SevenNet-l3i5 (machine-learned potential) predicts that NaAgAlF₆ (No. 5) (remark: doubtful; without LO-TO splitting) has a highest-frequency Γ mode without LO–TO splitting of 509 cm^-1.

GGA-PBEsol gives Zr₄PdAg (No. 97) (remark: without LO-TO splitting) a highest-frequency Γ mode without LO–TO splitting of 251 cm^-1.

GGA-PBEsol gives TaTi₃Si₄ (No. 6) (remark: without LO-TO splitting) a highest-frequency Γ mode without LO–TO splitting of 467 cm^-1.

r²SCAN predicts that BaIrNiCu (No. 160) ((0001) biaxial strain, ε = +1.6%) (remark: without LO-TO splitting) has a highest-frequency Γ mode without LO–TO splitting of 221 cm^-1.